At the DFT (PBEsol) level, diamond-cubic Ge shows a density of states within about 0.2 eV of the Fermi level of 0.018 states/eV per atom, a shear modulus (Hill average) of 47.47 GPa, a Young's modulus (Hill average) of 115.7 GPa, an elastic constant C11 of 115.3 GPa, an elastic constant C12 of 45.12 GPa and an elastic constant C44 of 58.14 GPa. When it is measured, the shear modulus is 52 GPa (300 K), the Young's modulus is 132 GPa, the C11 is 129 GPa (cubic, single crystal, 298 K), the C12 is 48 GPa (single crystal, 300 K) and the C44 is 68 GPa (diamond, 300 K).